Sc4GeSe3 in I4/mmm | Meep, on r2SCAN | wire-grid extinction ratio at 365 nm: 18.2 dB | wire-grid transmittance at 365 nm: 66 %